With Boltzmann equation in r²SCAN, we obtain for Ga2 O9 Y4 in P2₁/c a share of the lattice thermal conductivity that is tunnelling between modes at 300 K by the Boltzmann equation in r2SCAN of 32.04 %, a mean width of the phonons, as a share of their frequency, at 300 K by the Boltzmann equation in r2SCAN of 3.76 % and a mean lattice thermal conductivity in r2SCAN at 300 K of 2.17 W/(m K).
With PBE0, we obtain for Ca1 Nb2 O4 in Pbcm a calculated least direct gap of 3.10 eV, a calculated band gap with spin-orbit coupling of 2.83 eV, a density of 5.51 g/cm³ and an energy above competing phases of 18 meV/atom.
With r2SCAN meta-GGA, we obtain for Co1 Ga1 Mn1 in P-3m1 (NM calculation) an energy of formation of 0.24 eV/atom.
With r2SCAN meta-GGA, we obtain for a (101)-oriented surface of Ba1 Cu1 La1 S3 in Pnma a surface energy of 0.56 J/m2.